Simulation summary

Fe₅B₂P (101) (space group I4/mcm, no. 140), top layer P, then Fe and, on the other side, top layer Fe, then B by r2SCAN -> mean surface energy 2.42 J/m², mean tensile surface stress averaged over directions 2.5 N/m
La-Pd compound LaPd₅ (space group P6/mmm, no. 191), (10-10) slab, top layer a half-occupied layer of LaPd, then Pd by r2SCAN -> mean surface energy 1.55 J/m², mean tensile surface stress averaged over directions 0.7 N/m
Zr₆ON (10-11) (space group R32, no. 155), top layer a half-occupied layer of Zr, then N, Zr and Zr and, on the other side, top layer a half-occupied layer of Zr, then Zr and O by r2SCAN -> mean surface energy 1.98 J/m², mean tensile surface stress averaged over directions 1.9 N/m
Sc₅SiSe₄ (100) (space group I4/m, no. 87), top layer a half-occupied layer of ScSe, then ScSi and, on the other side, top layer a half-occupied layer of ScSe, then Se by r2SCAN -> mean surface energy 0.88 J/m², mean tensile surface stress averaged over directions 1.2 N/m
Ag₂HgSiSe₂S₂ (110) (space group C2, no. 5), top layer a half-occupied layer of Hg, then Se and, on the other side, top layer a half-occupied layer of Hg, then S by r2SCAN -> mean surface energy 0.30 J/m², mean tensile surface stress averaged over directions -0.1 N/m
V4As3 (space group C2/m), (20-1) surface, ending in V over VAs and, on the other side, ending in VAs over VAs2 by r2SCAN -> mean surface energy 1.41 J/m², mean tensile surface stress averaged over directions 0.5 N/m
Pd₈Ge (palladium germanide) (space group I4/mmm, no. 139), (110) slab, top layer Pd₂Ge, then 3 Pd and, on the other side, top layer 3 Pd, then 3 Pd by r2SCAN -> mean surface energy 1.50 J/m², mean tensile surface stress averaged over directions 2.7 N/m
Mg-Zr-Pd compound Mg₅ZrPd₆ (space group Immm, no. 71), (011) slab, top layer Mg, then Pd, Mg, Pd, Mg, Pd and Zr and, on the other side, top layer Pd, then Mg, Pd, Mg, Pd and Zr by r2SCAN -> mean surface energy 1.33 J/m², mean tensile surface stress averaged over directions 1.2 N/m
Sc-Pd-Pt-In compound Sc₃PdPt₂In₃ (space group P-62m, no. 189), (11-20) slab, top layer In, then 2 Sc and, on the other side, top layer 2 In, then PdPt₂ by r2SCAN -> mean surface energy 1.50 J/m², mean tensile surface stress averaged over directions 1.5 N/m
Ca₄Sb₂S (101) (space group I-42d, no. 122), top layer a half-occupied layer of Sb, then Ca by r2SCAN+rVV10 -> mean surface energy 0.85 J/m², filled surface states above valence top 0.46 eV, empty surface states below conduction bottom 0.77 eV, mean tensile surface stress averaged over directions -0.5 N/m
Dy-Ir-In compound DyIrIn (space group P-62m, no. 189), (0001) slab, top layer Dy₃Ir, then Ir₂In₃ and, on the other side, top layer Ir₂In₃, then Dy₃Ir by r2SCAN -> mean surface energy 1.41 J/m², mean tensile surface stress averaged over directions 0.7 N/m
CaMnFeP₂ (calcium manganese iron phosphide) (space group I-4m2, no. 119), (101) slab, top layer P, then Fe and, on the other side, top layer P, then Mn by r2SCAN -> mean surface energy 1.02 J/m², mean tensile surface stress averaged over directions -0.6 N/m
SrCaCuSi₃ (strontium calcium copper silicide) (space group Fmmm, no. 69), (010) slab, top layer CuSi₃, then SrCa and, on the other side, top layer SrCa, then CuSi₃ by r2SCAN -> mean surface energy 1.30 J/m², mean tensile surface stress averaged over directions 0.4 N/m
La₁₁Y₅O₂₄ (lanthanum yttrium oxide) (space group C2, no. 5), (110) slab, top layer LaO₂, then La₃O₄ and, on the other side, top layer LaO₂, then Y₂O by r2SCAN -> mean surface energy 0.98 J/m², empty surface states below conduction bottom 0.26 eV, mean tensile surface stress averaged over directions 0.3 N/m
Sr₆Mg₂N (strontium magnesium nitride) (space group Fm-3m, no. 225), (100) slab, top layer Sr, then 2 Mg and, on the other side, top layer Sr₄N, then Sr by r2SCAN -> mean surface energy 0.43 J/m², mean tensile surface stress averaged over directions 0.5 N/m
Tb-Ni-Au compound TbNi₄Au (space group F-43m, no. 216), (100) slab, top layer 2 Ni, then Tb and, on the other side, top layer Au, then 2 Ni by r2SCAN -> mean surface energy 2.01 J/m², mean tensile surface stress averaged over directions 1.1 N/m